First-principles data

| formula | space group | system | method | remark | result |
|---|---|---|---|---|---|
| trigonal GaBP2 | #156 | +1% biaxial strain in the (0001) plane | DFT-LDA | - | E_strained − E_unstrained 2.480 meV/atom; ⟨σ∥⟩ (tension positive) 2.609 GPa |
| hexagonal SiGe | #187 | +2.4% biaxial strain in the (10-10) plane, other dimensions held | Tersoff (force field) | - | E_strained − E_unstrained 15.25 meV/atom; ⟨σ∥⟩ (tension positive) 4.543 GPa |
| monoclinic GeO2 (germanium(IV) oxide) | #9 | -1.5% biaxial strain in the (001) plane | GGA-PBE | - | E_strained − E_unstrained 1.873 meV/atom; ⟨σ∥⟩ (tension positive) -0.950 GPa |
| orthorhombic AuTe2I | #51 | +3% biaxial strain in the (010) plane, other dimensions held | PBE+D3(BJ) | - | E_strained − E_unstrained 12.68 meV/atom; ⟨σ∥⟩ (tension positive) 2.040 GPa |
| SnGeTe2 | Cm | -1% biaxial strain in the (100) plane | GGA-PBEsol | - | E_strained − E_unstrained 1.814 meV/atom; ⟨σ∥⟩ (tension positive) -0.809 GPa |
| orthorhombic ZrTi3N4 | #65 | -0.8% biaxial strain in the (001) plane | GFN1-xTB (tight binding) | - | E_strained − E_unstrained 1.465 meV/atom; ⟨σ∥⟩ (tension positive) -3.561 GPa |
| monoclinic tungstia | #14 | +1.6% biaxial strain in the (001) plane | GGA-PBEsol | - | E_strained − E_unstrained 2.031 meV/atom; ⟨σ∥⟩ (tension positive) 1.275 GPa |
| L12 PdAu3 | - | +3% uniaxial strain along [001], other dimensions held | EAM (force field) | - | E_strained − E_unstrained 8.446 meV/atom; tension-positive uniaxial stress 5.287 GPa |
| trigonal SnSi4C | #156 | +0.8% biaxial strain in the (0001) plane | r²SCAN | - | E_strained − E_unstrained 1.053 meV/atom; ⟨σ∥⟩ (tension positive) 1.273 GPa |
| alpha-PbO2-type SnO2 | Pbcn | +2% biaxial strain in the (010) plane, other dimensions held | PET-MAD-S 1.6 (machine-learned potential) | - | E_strained − E_unstrained 12.78 meV/atom; ⟨σ∥⟩ (tension positive) 8.314 GPa |
| orthorhombic PbAl2HfO6 | #44 | -3% biaxial strain in the (010) plane, other dimensions held | GGA-PBE | doubtful | E_strained − E_unstrained 27.82 meV/atom |
| Sn4Ge4Se7Te | Pm | +3% uniaxial strain along [100], other dimensions held | rVV10 | - | E_strained − E_unstrained 2.559 meV/atom; tension-positive uniaxial stress 0.935 GPa |